Simulation summary

| compound | theory | remark | thermodynamic threshold (T = 0 K) [eV] |
|---|---|---|---|
| gas-phase ion-pair formation e⁻ + GaMe(OMe)2 → GaMe(OMe)⁺ + OCH3⁻ + e⁻ | CCSD(T)//ωB97X-D3(BJ) | not checked against measurements | 9.05 |